With DFT (r2SCAN), we obtain for Al7 Mg2 in P3̄1m a bulk modulus of 74 GPa. With hybrid DFT (HSE06), we obtain for Cr1 O24 Sr7 Ta4 V4 in Cmm2 a net moment of 0.00 μB per atom.